Calculated properties

## the reaction cyclo[CCH2CCHCHCHCHCH]* → cyclo[CCCH2CCHCHCHCH]* + H* on Si-terminated PtSi(011) (axes b < a < c)
optB88-vdW//rev-vdW-DF2 results
remark: the same calculation in rev-vdW-DF2 missed its lab check
E$_{TS}$ − E$_{IS}$, with the adsorbed reactant as initial state: 1.28 eV

## α-cristobalite SiO$_{2}$(101) with 4.9 Q³ silanols/nm², C atom (in C10H31N5Ta; bonded to 3 H and N; one of 10 alike) of reacted Ta(NMe2)5 (turned into C10H31N5Ta (with H from the slab, on O)), θ = 0.61 nm⁻²
HSE06 ΔSCF on r2SCAN+rVV10 geometries results
remark: its lab check passed, but had no case like this; other products may be lower
C 1s binding energy (referenced to the vacuum level of the adsorbate-free surface, calibrated to one measured line): 290.91 eV

## 5-layer stack of WSe2 in AbA BcB CaC AcA CaC stacking, stacking sequence read from the bottom up, capital letters denote anions
r2SCAN+rVV10 results
remark: not checked against measurements
computed electronic band gap: 1.2 eV

## freestanding Hf$_{0.5}$Zr$_{0.5}$O$_{2}$ membrane with (011) faces and 12 cation layers, derived from the polar oIII polymorph (Pca2_1), polarization along the c axis, alternating Hf/Zr layers, per 37 Å² surface cell: 3 adsorbed H$_{2}$O per side, 1 H⁺ moved from the positive to the negative side
r2SCAN on r2SCAN+rVV10 geometries results
remark: not checked against measurements
surface energy σ (mean of both faces, relative to the crystal and free H2O at 0 K): -0.2 J m⁻²
relative energy (references: bulk monoclinic P21/c and free H$_{2}$O, 0 K): 24.6 meV per cation
relative energy of the parent bulk polymorph, referenced to bulk monoclinic P21/c: 54.6 meV per cation

## AlMe3 adsorbed on hydroxylated α-Al2O3(1-102), with 4.1 terminal OH and 4.1 bridging OH per nm², adsorbed without dissociation, 0.82/nm²
rev-vdW-DF2//r2SCAN+rVV10 results
remark: not checked against measurements; counts from the monomer, though the vapour can be largely dimers; at best metastable, as a reacted form is lower in r2SCAN+rVV10
ΔE$_{ads}$ (negative means binding): -1.54 eV

## amorphous InGaZnO4 (cooled at 270 K/ps), O atom (bonded to 3 In and 1 Ga; 3.61 Å from the defect) at an O vacancy (charge 0; the missing O was bonded to 1 In, 1 Ga and 2 Zn; nearest metals Ga at 1.5 Å, In at 1.9 Å, Zn at 2.2 Å, Zn at 2.5 Å and In at 3.5 Å)
r2SCAN meta-GGA results
remark: such values missed their lab check; a learned potential made the glass
NQCC C_Q for ¹⁷O: 2.28 MHz
quadrupolar asymmetry: 0.49

## isolated system of one neutral chromium atom and one neutral platinum atom, lowest state found, E(AB) − E(A) − E(B)
scalar-relativistic r2SCAN results
remark: not checked against measurements; lacks spin-orbit coupling, which matters here
V(r = 1.6 Å): 4.820 eV
V(r = 1.8 Å): -0.489 eV
V(r = 2 Å): -2.329 eV

## bilayer of α-In2Se3-type Ga2Se3 (fourfold side up) on α-In2Se3-type Ga2Se3 (fourfold side down) sliding from AbBcA BaCcB to AbBcA CbAaC stacking, stacking sequence read from the bottom up, capital letters denote anions
r2SCAN+rVV10 results
remark: not checked against measurements
2D elastic coefficient C12 for an individual layer: 38.6 N/m

## Mg substituting for Al at the Σ3 (112)[1-10] symmetric tilt grain boundary in CsCl-type RuAl, one solute atom per 0.87 nm²
DFT (PBEsol) results
remark: not checked against measurements
free-surface minus interface segregation energy per solute atom (Rice-Wang, negative = embrittling), with the most stable site on either fracture surface: -0.76 eV

## 4H-carborundum, C$_{\mathrm{Si}}$-F$_{\mathrm{C}}$ associate, 4H structure, charge state +3, at the silicon site coordinated by 4 C at 1.88 to 1.89 Å and the carbon site coordinated by 4 Si at 1.88 to 1.90 Å
r2SCAN meta-GGA results
remark: such values missed their lab check; the frozen core may make Si's shifts 10 to 20% too large
Si 2p ΔBE (initial state, defective minus perfect crystal, 2-atom average at 2.6 Å from the defect center): 2.12 eV
defect-induced change in the 2p binding energy of one silicon atom 2.8 Å from the center of the defect (initial-state model, relative to the perfect crystal): 2.03 eV
Si 2p ΔBE (initial state, defective minus perfect crystal, 3-atom average at 3.8 Å from the defect center): 1.14 eV

## P21/c monoclinic phase of ZrO$_{2}$ with Al dopants on 6.25% of cation sites and Ta co-dopants on 6.25%, fully relaxed Zr$_{28}$Al$_{2}$Ta$_{2}$O$_{64}$ supercell, one special quasi-random structure
r2SCAN meta-GGA results
remark: not checked against measurements
mean optical dielectric constant: 4.81

## carbon-doped oxide (SiCOH) with one CH3 per Si (amorphous Si$_{22}$C$_{22}$O$_{33}$H$_{66}$ model), reaction Si-CH3 + H2 → Si-H + CH4 of one molecule with one Si-CH3 bond, molecule alongside but not yet reacted, at one 1.85 Å bond between the attacked Si (bonded to 2 O, 2 C) and the leaving C (bonded to 3 H, 1 Si, at 111°, 111° and 113° to the bond), selected for its low transition state
r2SCAN+rVV10 results
remark: the glass is a bond-switching model
Si–C distance (attacked atom to leaving atom): 1.85 Å
Si–H distance (attacked atom to the molecule's attacking atom): 3.79 Å
H(attacking)–H(transferred) distance: 0.75 Å
separation between the departing carbon and the hydrogen being transferred: 3.52 Å

## C-decorated asymmetric Σ75 (3 $\bar{4}$ 0)/(2 $\bar{1}$1 10) grain boundary (52.2°) in bcc Mo, lowest-energy configuration from the search, coverage 1.34 nm⁻²
PBEsol + Landauer transport results
remark: the same calculation in r2SCAN missed its lab check on pure metals' clean boundaries
increase in resistance-area product over the clean boundary: 0.040 fΩ m²
specific resistance: 0.946 fΩ m²
mean electron reflectivity seen from the (3 $\bar{4}$ 0) grain: 53.8 %
mean electron reflectivity seen from the (2 $\bar{1}$1 10) grain: 53.1 %
G/A (Landauer): 0.5655 ×10¹⁵ S/m²

## Si vacancy near the interface of coherently strained Si$_{0.75}$Ge$_{0.25}$ on a Si(001) substrate, 0.7 Å into Si$_{0.75}$Ge$_{0.25}$ from interface 1, local environment 1 Ge + 3 Si
TASK results
remark: one site in one model; one charge is only metastable; the same calculation in HSE06 missed its lab check
+2/+1 trap level above the Si$_{0.75}$Ge$_{0.25}$ valence band edge: -0.33 eV
+1/0 trap level above the Si$_{0.75}$Ge$_{0.25}$ valence band edge: -0.27 eV

## Ge(001)–HfO$_{2}$ interface, Hf atom (bonded to 7 O at 2.05 to 2.44 Å; 2.5 Å into the amorphous HfO2 from the interface) in a stack
HSE06 ΔSCF results
remark: atoms' shifts narrowly missed their lab check; one small model of the interface; the frozen core made Hf's shifts 21% too large in test molecules
Hf 4f XPS peak shift towards higher binding energy from the average position inside the amorphous HfO$_{2}$: 0.38 eV

## gaseous CCl2Br2, name: dibromodichloromethane
r2SCAN-D4//ωB97X-D3(BJ) results
remark: not checked against measurements
vertical EA: 0.68 eV
adiabatic electron affinity (AEA): 1.75 eV
E(neutral) − E(anion) at the anion's equilibrium geometry: 2.83 eV

## 1T-tantalum carbosulfide, structure optimized with r2SCAN
r2SCAN meta-GGA results
remark: without dispersion, so weakly bound layers or chains may lie too far apart
ρ₀λ product along a (constant mean free path approximation): 13.7 ×10⁻¹⁶ Ω m²
ρ₀λ product along c (constant mean free path approximation): 437 ×10⁻¹⁶ Ω m²
resistivity scaling figure of merit ρλ (constant-λ approximation, from orientation-averaged σ): 20.2 ×10⁻¹⁶ Ω m²

## gaseous 1,4-di-tert-butyl-1,4-diazabutadiene (tBu-dad), C atom (bonded to 3 H and C; one of 6 alike), molecule in vacuo
RPBE ΔSCF on r2SCAN+rVV10 geometries results
C 1s binding energy (referenced to the vacuum level, calibrated to one measured line): 290.16 eV
XPS chemical shift of C 1s vs. C bonded to 4 H in CH$_{4}$(g): -0.68 eV

## wurtzite AlN (P63mc), Bi on Al's site, charge +2, no free-carrier scattering, 1e20 defects/cm³
HSE06 (partly with r2SCAN force constants) + T-matrix and Boltzmann transport results
remark: the same calculation in r2SCAN missed its lab check on dopants that give free carriers; from a small supercell, whose images affect the defect strongly
average defect scattering rate of 2 THz phonons from mass contrast alone: 11 ns⁻¹
average defect scattering rate of 3 THz phonons from mass contrast alone: 270 ns⁻¹
average defect scattering rate of 4 THz phonons from mass contrast alone: 430 ns⁻¹
average defect scattering rate of 6 THz phonons from mass contrast alone: 79 ns⁻¹
average defect scattering rate of 8 THz phonons from mass contrast alone: 57 ns⁻¹
average defect scattering rate of 12 THz phonons from mass contrast alone: 77 ns⁻¹

## amorphous indium gallium zinc oxide with an atomic ratio of In:Ga:Zn = 2:1:2, In atom (bonded to 4 O; 3.50 Å from the defect) at interstitial H (charge +1; as a hydroxyl; nearest metals Zn at 2.4 Å, Zn at 2.5 Å, In at 2.8 Å, Ga at 3.0 Å and In at 3.1 Å)
r2SCAN meta-GGA results
remark: such values missed their lab check, which had only other elements; a learned potential made the glass
¹¹⁵In nuclear quadrupole coupling constant (C_Q): -179 MHz
quadrupolar asymmetry: 0.47

## gas-phase dissociative ionization e⁻ + AlMe2(acac) → AlMe(acac) + CH3⁺ + 2 e⁻, acac: acetylacetonato
ωB97M-V//ωB97X-D3(BJ) results
remark: not checked against measurements
E$_{th}$ (thermochemical, 0 K): 13.63 eV

## amorphous HfF$_{4}$, reaction Hf(CH3)2* + F* + Al(CH3)3(g) → Hf(CH3)3* + AlF(CH3)2(g) at a top Hf atom (originally bonded to 6 F), simulation cell with a 1.39 nm² cross-section parallel to the surface
rev-vdW-DF2//r2SCAN+rVV10 results
remark: not checked against measurements; one site of one small amorphous model
reaction energy of ligand uptake: 0.71 eV

## gaseous OEt, name: ethoxyl radical
CCSD(T)//ωB97X-D3(BJ) results
remark: not checked against measurements
E(neutral) − E(anion) at the anion's equilibrium geometry: 1.83 eV

## adlayer of atomic N on N-terminated ε-TaN(10-11), 1.12 nm² of surface per periodic cell
r2SCAN+rVV10//rev-vdW-DF2 results
remark: not checked against measurements; the surface itself rearranges
adlayer formation energy per adsorbate at 7.1/nm², with gas-phase N$_{2}$ as the reference state: -0.60 eV
adlayer formation energy per adsorbate at 10.7/nm², with gas-phase N$_{2}$ as the reference state: 0.07 eV